With HSE06@PBE, we obtain for zincblende carborundum (+2.4% uniaxial strain along [001], other dimensions held) a theoretical band gap of 2.13 eV. In experiments on unstrained SiC (3C, F-43m), the band gap is 2.36 eV (300 K).
With PBEsol, we obtain for hexagonal diamond elemental silicon in #194 an elastic Debye temperature of 620.4 K. When Si (Fd-3m) is measured, the Debye temperature is 647 K.
With PBE, we obtain for Zr<sub>2</sub>V<sub>3</sub>N<sub>5</sub> in #166 (-0.75% uniaxial strain along [0001]) a density of states within about 0.2 eV of the Fermi level of 0.720 states/eV per atom, an energy relative to the unstrained cell of 0.427 meV/atom, a uniaxial stress, positive in tension of -2.199 GPa and a spin polarisation near the Fermi level of 9.28 %.
Calculations on SnO2 in Fd-3m with GLLB-SC (remark: doubtful) yield a hole mass (harmonic mean over directions) of 3.048 m_e.